{"compound": "orthorhombic KCNS", "space_group": "No. 57", "system": "(010)-oriented surface, 6.6 Å thick layer", "method": "r²SCAN", "surface energy per unit area [J/m^2]": 0.19}
{"compound": "tetragonal GaPO₄", "space_group": "No. 82", "system": "(100)-oriented surface, 9.9 Å thick layer", "method": "WC", "remark": "doubtful: it includes the strain energy of another functional's geometry", "surface energy per unit area [J/m^2]": 0.86}
{"compound": "BaAg2SnS4", "space_group": "I222", "system": "(010) surface, 7.1 Å film", "method": "PBEsol", "surface energy per unit area [J/m^2]": 0.26}
{"compound": "beta-TaNO", "space_group": "No. 14", "system": "(001)-oriented surface, 7.7 Å thick layer", "method": "SevenNet-0+D3(BJ) (machine-learned potential)", "surface energy per unit area [J/m^2]": 1.90}
{"compound": "monoclinic Co₂GeSi", "space_group": "No. 4", "system": "(001)-oriented surface, 9.0 Å thick layer", "method": "PBEsol", "surface energy per unit area [J/m^2]": 2.22}
{"compound": "orthorhombic Pd₂GeSi", "space_group": "No. 31", "system": "(100)-oriented surface, 3.5 Å thick layer", "method": "revPBE", "remark": "doubtful: it includes the strain energy of another functional's geometry", "surface energy per unit area [J/m^2]": 1.09}
{"compound": "vacancy-ordered double perovskite Rb₂SnBr₆", "space_group": "No. 225", "system": "(111)-oriented surface, 12.3 Å thick layer", "method": "MACE-MPA-0 (machine-learned potential)", "surface energy per unit area [J/m^2]": 0.04}
{"compound": "WIrO4", "space_group": "Cmmm", "system": "(010) surface, 6.8 Å film", "method": "MACE-MPA-0 (machine-learned potential)", "surface energy per unit area [J/m^2]": 0.79}